Simulation summary

transition-state theory on rev-vdW-DF2//r2SCAN+rVV10 run on amorphous InGaZnO₄ with 6.9 OH/nm², reaction O-SiH2I* + H2O → O-SiH2(OH)* + HI (co-reactant's ligand exchange; following O-H* + SiH2I2 → O-SiH2I* + HI; the grafted Si is bonded to one O of the surface), 1.16 nm² cell (remark: r2SCAN+rVV10 missed its lab check on barriers; a higher saddle may lie on the way; a lower path may exist; one patch of a glass that a learned potential made; the products lie above the transition state) finished: lg(k/s⁻¹), intermediate → TS, at 400 °C = 7.0
r²SCAN run on low quartz (silica), N(O), charge -1, C1 symmetry finished: interatomic distance d_N–Si from the defect N, averaged over 2 adjacent Si atoms = 1.615 Å, net spin magnetic moment = 0 μ_B